compound & system & functional & remark & ΔBE(Hf 4f7/2) vs. the substrate peak [eV] & initial-state component of the Hf 4f7/2 binding energy shift with respect to the substrate line [eV] & final-state term of ΔE$_B$(Hf 4f7/2) relative to the substrate peak [eV] \\
\hline
pristine ($\bar{1}$11) facet of m-HfO$_2$ & surface Hf atom (bonded to 6 O, and to O of the adsorbate; 1.4 Å below the adsorbate-free surface's top heavy atom; one of 2 alike) beside reacted CF3COOH (split into C2F3O2 (on Hf) and H (on O)), coverage = 0.76/nm2 & r2SCAN ΔSCF on r2SCAN+rVV10 geometries & its lab check passed, but had no case like this; other products may be lower; less sure for a transition metal in a compound & 0.03 & -0.06 & 0.09 \\